Calculated properties

gas-phase dissociative electron attachment e⁻ + ZnMe(GeH3) → ZnMe⁻ + GeH3 by r2SCAN-D4//ωB97X-D3(BJ) (remark: not checked against measurements) → thermodynamic threshold energy at 0 K 2.07 eV
gas-phase dissociative electron attachment e⁻ + SnMe(OH)3 → SnMe(OH)2⁻ + OH by ωB97M-V//ωB97X-D3(BJ) (remark: not checked against measurements) → thermodynamic threshold energy at 0 K 1.63 eV